DFT results

| Compound | Space group | Case | Theory | Remark | Result | measured |
|---|---|---|---|---|---|---|
| FeGa$_{2}$Sn | P4/mmm | - | DFT (r2SCAN) | - | maximum local moment m$_{max}$ 2.52 Bohr magnetons; J$_{s}$ 0.00 T; magnitude of the spin polarisation of the Fermi-level density of states 0.00 %; lowest energy among non-FM spin configurations, referenced to FM -41 meV per magnetic atom | - |
| Al$_{2}$GeO$_{5}$ | Pmmn | - | hybrid DFT (HSE06) | - | modulus of elasticity (HSE06) 269 GPa; shear modulus calculated with the HSE06 hybrid functional 110 GPa; bulk modulus K at the HSE06 level 162 GPa; E/ρ 61.0 GPa cm³/g | - |
| Pb$_{2}$ZrO$_{5}$ | P2$_{1}$/c | - | r²SCAN+rVV10 | - | ρ 8.52 g/cm3; energy above the convex hull of competing phases 58 meV atom⁻¹; cohesive energy of the solid 5.39 eV/atom | - |
| holmium oxide bromide | R$\bar{3}$m | - | r²SCAN+rVV10 | - | ΔH$_{f}$ -3.30 eV/atom | - |
| CaMo4Au2 | Amm2 | - | DFT (r2SCAN) | - | volume per atom 18.4 Å³/atom | - |
| Bi₅Sn₃Tb | P3m1, No. 156 | spin polarization neglected | r²SCAN+rVV10 | - | volume per atom 34.7 Å³/atom | - |
| AlPO4 | P1 | - | DFT (r2SCAN) | - | ΔH$_{f}$ -2.49 eV/atom | AlPO4 (hexagonal, P3121): formation enthalpy = -1734 kJ/mol (298.15 K) |
| Mg$_{2}$NbN$_{3}$ | Cc | - | DFT (r2SCAN) | - | r2SCAN full-QHA average linear CTE at room temperature 9.0 ×10⁻⁶ K⁻¹; fraction of the positive contribution to thermal expansion canceled by modes with negative Grüneisen parameters at room temperature (r2SCAN) 1 % | - |
| Ag5TiS4 | P-1 | - | r²SCAN+rVV10 | the magnetic order is undecided | maximum local moment m$_{max}$ 0.42 Bohr magnetons; J$_{s}$ 0.03 T; magnitude of the spin polarisation of the Fermi-level density of states 96 %; lowest energy among non-FM spin configurations, referenced to FM 0.0 meV per magnetic atom | - |
| (01$\bar{1}$2)-oriented CoTcO$_{3}$ surface | R3c | - | DFT (r2SCAN) | may be polar | surface energy γ 1.48 J/m² | - |
| MnScN2 | P-3m1 | - | DFT (r2SCAN) | - | maximum local moment m$_{max}$ 1.98 Bohr magnetons; J$_{s}$ 0.00 T; lowest energy among non-FM spin configurations, referenced to FM -13 meV per magnetic atom | - |
| CuAg$_{2}$P | Cmmm | - | r²SCAN+rVV10 | - | ρ 7.58 g/cm3; energy above the convex hull of competing phases 76 meV atom⁻¹; cohesive energy of the solid 3.50 eV/atom; D(E$_{F}$) 0.36 per eV per atom | - |
| AgTaS3 | Cmcm | - | DFT (r2SCAN) | - | ΔH$_{f}$ -0.80 eV/atom | - |
| Ba2NiSbO6 | R-3m | - | DFT (r2SCAN) | - | ΔH$_{f}$ -2.18 eV/atom | - |
| Sr$_{2}$Sn | Pnma | - | DFT (r2SCAN) | - | B$_{0}$ 27 GPa | - |
| NaSrGd$_{2}$Y$_{3}$O$_{5}$Cl$_{6}$ | Cm | - | hybrid DFT (HSE06) | - | volume per atom 22.2 Å³/atom | - |
| Lu3InC | Pm-3m | - | DFT-PBEsol | - | ρ 10.33 g/cm3; energy above the convex hull of competing phases -184 meV atom⁻¹; D(E$_{F}$) 0.08 per eV per atom | - |
| V2O5 | P4/nmm | - | r²SCAN+rVV10 | - | modulus of rigidity 34 GPa; E-modulus 87 GPa | - |
| Cu₂Fe₂TeSe₃ | #5 | - | DFT (r2SCAN) | - | ρ 5.61 g/cm3; energy above the convex hull of competing phases 48 meV atom⁻¹; cohesive energy of the solid 3.65 eV/atom | - |
| NiCoSe$_{4}$ | Pca2$_{1}$ | - | DFT (r2SCAN) | - | ΔH$_{f}$ -0.32 eV/atom | - |
| Zn$_{2}$Al$_{2}$PN$_{5}$ | Pna2$_{1}$ | - | r²SCAN+rVV10 | - | net spin moment 0.00 μB per atom | - |
| AgZn$_{2}$InSe$_{3}$S | P1 | light: sun, lifetime: 1, gap: HSE06, bands: semilocal | a photovoltaic cell's simulation (drift-diffusion, with HSE06's gap and AMSET on r²SCAN's bands) | - | η$_{cell}$ under solar irradiation 18.3 %; open-circuit voltage under solar illumination 0.87 V; I$_{sc}$ per watt of incident sunlight 265 mA/W; fill factor (FF) under sunlight 79 % | - |
| NiW$_{2}$O$_{7}$ | Pnma | - | r²SCAN+U+rVV10 | - | volume per atom 11.3 Å³/atom | - |
| Nb$_{4}$BeSi | P4/mcc | - | DFT (r2SCAN) | - | ρ 7.26 g/cm3; energy above the convex hull of competing phases 63 meV atom⁻¹; cohesive energy of the solid 6.11 eV/atom; D(E$_{F}$) 0.64 per eV per atom | - |